When Br4CsK3 (Pm-3m) is calculated with GGA-PBEsol, the volume is 38.9 Å³ per atom. When AlBSb2 (P-4m2) is calculated with r²SCAN (remark: doubtful: the gap is so narrow that the bands may be crossed or inverted), the theoretical smallest direct gap is 0.124 eV. We ran GGA-PBEsol on ZrTi2C3 (P-3m1) and found that its density of states within about 0.2 eV of the Fermi level is 0.152 states/eV per atom, its Drude plasma energy (mean over directions) is 3.491 eV, its Drude plasma energy (in the basal plane) is 3.430 eV, its Drude plasma energy (along c) is 3.609 eV, its resistivity times mean free path, ρλ (mean over directions) is 25.00 10⁻¹⁶ Ω m² and its resistivity times mean free path, ρλ (in the basal plane) is 26.36 10⁻¹⁶ Ω m². We ran PET-OMat-S (machine-learned potential) on HfTiC (R3m) and found that its elastic constant C44 is 39.51 GPa, its Poisson's ratio (Hill average) is 0.296, its longitudinal speed of sound in a polycrystal is 4.968 km/s, its transverse speed of sound in a polycrystal is 2.675 km/s and its elastic Debye temperature is 361.7 K.